Simulation summary

TiSi2O6 [No. 5] (uniaxially strained by +2.4% along [010]) was studied in LDA (remark: doubtful), where its mean electron mass equals 5.54 electron masses. K3Na2Br5 [I4/mmm] (on the lattice of K3In2Br5) was studied in r2SCAN, where its mean electron mass equals 0.40 electron masses. Within r²SCAN+D3(BJ), HgInTeI [P3m1] (-0.8% biaxial strain in the (0001) plane) is found to have a mean electron mass of 0.15 electron masses. 1T-HfSe2 [P-3m1] was studied in r²SCAN+D3(BJ), where its mean electron mass equals 0.49 electron masses. CaTa2O6 [No. 12] was studied in r2SCAN, where its mean electron mass equals 1.22 electron masses. Within HSE06, Li2GeBr4 [I4/mmm] is found to have a mean electron mass of 0.18 electron masses. Fe2BiNbO6 [R3] was studied in HLE17, where its mean electron mass equals 2.87 electron masses. CB4Cl6O [No. 160] (at a pressure of 1 GPa) was studied in r²SCAN+D3(BJ) (remark: doubtful), where its mean electron mass equals 1.93 electron masses. Within PBEsol, Mg2CdZnS4 [Cm] is found to have a mean electron mass of 0.19 electron masses. LiAlSe2 [No. 122] was studied in HSE12, where its mean electron mass equals 0.39 electron masses. Within LDA, H3CdSBr3 [No. 1] (using the H3CdSI3 cell parameters) is found to have a mean electron mass of 0.38 electron masses. anatase TiO2 [I41/amd] (+2.25% shear strain between [001] and [100]) was studied in GFN1-xTB (tight binding) (remark: doubtful), where its mean electron mass equals 1.09 electron masses. Measurements on unstrained TiO2 (anatase, I41/amd) find an electron mass of 1 m_e (approximate). Ba2LaTaO6 [No. 12] (uniaxially strained by -0.5% along [100]) was studied in PBEsol (remark: doubtful), where its mean electron mass equals 0.74 electron masses. ordered MgS0.5Se0.25Te0.25 [No. 123] was studied in WC, where its mean electron mass equals 0.29 electron masses. Within r2SCAN, Pb4MgS3Se2 [No. 107] (applied [100]–[001] shear of +3%) (remark: doubtful: the cells may differ in a second way, such as a distortion that only some of them made, so their differences needn't come from the stated change) is found to have a mean electron mass of 0.33 electron masses. Within r2SCAN, Cs2HgSe2 [C2/m] (+2.4% biaxial strain in the (001) plane) is found to have a mean electron mass of 0.41 electron masses. Within GLLB-SC, NaCdI3 [No. 148] ((0001) in-plane biaxial strain of +1%) is found to have a mean electron mass of 0.36 electron masses. TlIF6 [No. 166] (using the CsIF6 cell parameters) was studied in LDA, where its mean electron mass equals 1.28 electron masses. Within PBEsol, MgIn2SiN4 [No. 121] (+2.4% biaxial strain parallel to (001), zero out-of-plane strain) is found to have a mean electron mass of 0.16 electron masses. Within r²SCAN+D3(BJ), C6H4ClNO2 [No. 1] (at a pressure of 2 GPa) is found to have a mean electron mass of 2.71 electron masses. Within PBEsol, ordered Ga0.5Al0.5P [No. 156] ((0001) in-plane biaxial strain of +2%) is found to have a mean electron mass of 0.15 electron masses. Mg3Cd2HgTe6 [No. 8] was studied in vdW-DF2, where its mean electron mass equals 0.09 electron masses. Within GFN1-xTB (tight binding), rhombohedral WS2 (applied [1-100]–[11-20] shear of +3%) (remark: doubtful) is found to have a mean electron mass of 0.88 electron masses. Within WC, SnZn4S3Se2 [No. 44] (remark: doubtful) is found to have a mean electron mass of 1.57 electron masses. Within r²SCAN+D3(BJ), ordered AgZnAl0.5Ga0.5Se3 [No. 1] (uniaxial [010] strain of -4.5%, laterally clamped) is found to have a mean electron mass of 0.14 electron masses. Within PBEsol, Cu2HgAl2S5 [No. 8] is found to have a mean electron mass of 0.17 electron masses. C30H18 [C2/c] (at 6 GPa) was studied in r²SCAN+D3(BJ), where its mean electron mass equals 0.76 electron masses. Within rev-vdW-DF2, HgCN2 [No. 14] (at a pressure of 4 GPa) is found to have a mean electron mass of 0.50 electron masses. Li2SrGeSe4 [No. 121] (at a pressure of 0.5 GPa) was studied in PBEsol, where its mean electron mass equals 0.36 electron masses. Cs6TeSO8F2 [No. 216] (+3% biaxial strain parallel to (111), zero out-of-plane strain) was studied in r2SCAN, where its mean electron mass equals 0.89 electron masses. ordered Mg0.6Hg0.4Se0.4Te0.6 [No. 44] was studied in optPBE-vdW, where its mean electron mass equals 0.10 electron masses. Within r2SCAN, Sr4Si3O10 [No. 139] is found to have a mean electron mass of 0.45 electron masses.